- LiBaAlF6 (lithium barium aluminum fluoride) [P312, No. 149], (11-20) facet, 7.7 Å film: PET-MAD-S 1.6 (machine-learned potential) specific surface energy 0.66 J m-2